Calculated properties

When AuSr2Sb in Fm-3m is calculated with DFT (r2SCAN) (remark: with spin-orbit coupling), the energy relative to the most stable decomposition products is 33 meV atom⁻¹. We ran DFT (r2SCAN) on the (131) surface of PrNiSn2 in Cmcm (no spin) and found that its electron work function is 4.0 eV. We ran DFT (r2SCAN) on a neutral missing gallium atom (V_Ga) in GaZr3C2 in P6_3/mmc (Ga-rich regime) and found that its defect formation enthalpy ΔHf is 2.4 eV. We ran DFT (r2SCAN) on Zr2HfN2 (010) in C2/m and found that its surface energy σ is 1.6 J/m2. When ordered In0.2Ga0.8Sb in R3m is calculated with r2SCAN+rVV10, the calculated VBM–CBM gap is 0.1 eV. We ran r2SCAN+rVV10 on ordered Hg0.25Cd0.75S in P-43m and found that its hydrogenic donor ionization energy ED is 13.3 meV, its effective Bohr radius of a hydrogenic donor is 47.5 Å and its static dielectric constant for point-charge screening is 11.4. When ZrBi2 in Pnnm is calculated with r2SCAN+rVV10, the formation energy per atom is -0.4 eV/atom. When Ga8Ag3Y3 in Immm is calculated with DFT (PBEsol), the formation energy per atom is -0.5 eV/atom.